DFT results

compound & case & method & remark & 2D density of N(film)···Ru(electrode) close contacts [per nm²] & shortest N(film)–Ru(electrode) distance [Å] & average N(film)–Ru(electrode) bond length [Å] & 2D density of Hf(film)···O(electrode) close contacts [per nm²] & shortest Hf(film)–O(electrode) distance [Å] & average Hf(film)–O(electrode) bond length [Å] \\
\hline
short-circuited RuO2(100)/Hf0.5Zr0.5O2(001)/RuO2(100) capacitor with a polar Pca2_1 film and O-terminated electrodes & 8 cation planes thick, ordered alloy, rutile RuO2 strained to fit the film, abrupt single-domain model, polarization counted from cubic fluorite, with 1/2 O removed and 1/2 N added for each outermost cation at its top interface, polarized toward the top interface, at the interface that the polarization points toward & r²SCAN+rVV10 & not checked against measurements; an electrode reconstructed; the film became distorted at an interface; the film reconstructed here & 3.8 & 1.86 & 1.92 & 6.3 & 2.00 & 2.11 \\